Calculated properties

According to N12, Ba3ScO in Pm-3m has a density of states within about 0.4 eV of the Fermi level of 1.599 states/eV per atom.

At the HISS level, CaHfCu4Al2 in P-6m2 shows a density of states within about 0.4 eV of the Fermi level of 0.312 states/eV per atom.

According to DFT (PBEsol), neutral Ag_Sn (site 1 of 3) in Sr2Ir3AgSn4 in P-4m2 (30-atom cell) has a density of states within about 0.4 eV of the Fermi level of 0.597 states/eV per atom.

At the DFT (PBEsol) level, neutral Au_i in Ca3Au2Zn9 in C2/m (28-atom cell) shows a density of states within about 0.4 eV of the Fermi level of 0.354 states/eV per atom.

At the optB86b-vdW level, neutral Cu_Al in CuAlGe in F-43m (24-atom cell) shows a density of states within about 0.4 eV of the Fermi level of 0.289 states/eV per atom.

At the rVV10 level, Pd_Al in Pt3Al in I4/mcm (25% Pd) shows a density of states within about 0.4 eV of the Fermi level of 0.883 states/eV per atom.

According to optPBE-vdW, neutral N_i in Au2AgTe4 in C2/c (28-atom cell) has a density of states within about 0.4 eV of the Fermi level of 0.403 states/eV per atom.

According to DFT (PBEsol), neutral Vac_B in Zr4BN3 in Pm-3m (32-atom cell) has a density of states within about 0.4 eV of the Fermi level of 0.303 states/eV per atom.